Calculated properties

rutile ZnF2 (space group P42/mnm) was studied in HSEsol, where its electronic permittivity equals 2.33.